Simulation summary

formula  method  remark  result
Fm-3m Pt(111) on R3m GeTe(11-20)  r2SCAN+rVV10  -  shortest nearest-neighbor distance across the interface 2.37 Å; potential step due to the interface dipole 1.08 eV
NaI(100)/KBr(100)  r2SCAN+rVV10  -  work of separation per unit area 0.370 J/m2; shortest nearest-neighbor distance across the interface 3.12 Å; potential step due to the interface dipole 0.903 eV
RuB2(001)/SnO2(110), lattice match 4  r2SCAN+rVV10  this method failed a lab check: work of separation  work of separation per unit area 2.07 J/m2
2L-TeO2  r2SCAN+rVV10  -  separation energy per unit area 0.436 J/m2; shear-mode force constant per unit area 37.0 GPa/nm; z_min(upper-layer nuclei) − z_max(lower-layer nuclei) 2.08 Å
In2AsP(001)/Pt interface  r²SCAN  -  interface energy -0.703 J/m2
ZnSe(001)/Sb interface  r²SCAN  -  interface energy 0.687 J/m2
CaO(100)/InPO4(010) heterojunction  r2SCAN+rVV10 with HSE06 band edges  -  valence band offset Ev(CaO) − Ev(InPO4) 2.35 eV; conduction band offset Ec(CaO) − Ec(InPO4) 3.13 eV
InAsP (P content 68.75%)/InAs on InP(001)  HSE06 + spin-orbit coupling  -  conduction band offset Ec(InAs) − Ec(InAs0.3125P0.6875) -0.326 eV; valence band offset Ev(InAs0.3125P0.6875) − Ev(InAs) -0.375 eV; calculated Eg(InAs0.3125P0.6875) 1.02 eV; calculated Eg(InAs) 0.319 eV
Ti(10-10) contact to BaNiO3(10-10)  r2SCAN+rVV10 with HSE06 band edges  this method failed a lab check: a barrier's change between two metals on one substrate  electron Schottky barrier 0.331 eV; hole Schottky barrier 2.87 eV
MgSTe (Te content 93.75%)/CdTe on CdTe(001)  HSE06 + spin-orbit coupling  -  conduction band offset Ec(CdTe) − Ec(MgS0.0625Te0.9375) -0.903 eV; valence band offset Ev(MgS0.0625Te0.9375) − Ev(CdTe) -0.644 eV; calculated Eg(MgS0.0625Te0.9375) 2.81 eV; calculated Eg(CdTe) 1.27 eV
P-3m1 PtSe2(0001) on Ia-3 Sc2O3(110)  r2SCAN+rVV10  this method failed a lab check: work of separation  work of separation per unit area 0.464 J/m2
amorphous Al0.8La0.2O1.5 on GaN  r2SCAN with hybrid band edges  a learned potential made the glass  valence band offset Ev(GaN) − Ev(Al0.8La0.2O1.5) 1.23 eV
Ni(001) on top of Zr-terminated CaZrO3(010) (orthorhombic perovskite structure)  r2SCAN+rVV10  this method failed a lab check: a work of adhesion's change between two substrates  interface separation energy 1.87 J/m2; work of adhesion (capped at twice the metal surface energy) 1.87 J/m2; contact angle 111 °
PtCoO2(11-20)/ZnSb2O6(100)  r2SCAN+rVV10  this method failed a lab check: work of separation  work of separation per unit area 1.40 J/m2
NaNbO3/NaSbO3 on LSAT(001)  a dielectric-dependent hybrid + spin-orbit coupling  -  valence band offset Ev(NaNbO3) − Ev(NaSbO3) 0.682 eV; calculated Eg(NaNbO3) 3.54 eV; calculated Eg(NaSbO3) 3.63 eV
Cmce Bi2TeO6(110) on R-3m MgAl2Se4(0001)  r2SCAN+rVV10  -  work of separation per unit area 0.260 J/m2; shortest nearest-neighbor distance across the interface 3.19 Å; potential step due to the interface dipole 0.0354 eV